{"compound": "Al3N2P", "space_group": "I-4m2", "method": "r2SCAN+D3(BJ)", "formation energy [eV/atom]": -1.09}
{"compound": "CdK2RbCsAs2", "space_group": "R3m", "method": "HSE06 hybrid DFT", "formation energy [eV/atom]": -0.46}
{"compound": "niobia", "space_group": "Pmmn", "method": "r2SCAN+D3(BJ)", "formation energy [eV/atom]": -2.87, "observed": "Nb2O5 (phase not stated): formation enthalpy -1901 kJ/mol (298 K)"}
{"compound": "NbZrHf2N4", "space_group": "Pmmm", "method": "TPSS", "remark": "doubtful: it includes the strain energy of another functional's geometry", "formation energy [eV/atom]": -1.66}
{"compound": "CdSb2S4", "space_group": "C2/m", "method": "r2SCAN+rVV10", "formation energy [eV/atom]": -0.51}
{"compound": "In3Al2NP4", "space_group": "Imm2", "method": "DFT (PBEsol)", "formation energy [eV/atom]": -0.36}
{"compound": "AgSr2", "space_group": "Pnnm", "method": "vdW-DF-C09", "formation energy [eV/atom]": -0.10}
{"compound": "In4PAs2Sb", "space_group": "R3m", "method": "r2SCAN meta-GGA", "formation energy [eV/atom]": -0.32}
{"compound": "In3Rh2Sc3", "space_group": "P-62m", "method": "MS2", "formation energy [eV/atom]": -0.69}
{"compound": "Ru2PtPd", "space_group": "P4/mmm", "method": "r2SCAN+rVV10", "remark": "doubtful: it includes the strain energy of another functional's geometry", "formation energy [eV/atom]": 0.19}
{"compound": "NiRhFe", "space_group": "I4mm", "method": "SevenNet-l3i5 (machine-learned potential)", "remark": "doubtful: it relaxed to a cell whose proportions differ from the given one's by over 8%", "formation energy [eV/atom]": -0.05}
{"compound": "HfZrN2O", "space_group": "I4mm", "method": "r2SCAN meta-GGA", "formation energy [eV/atom]": -2.47}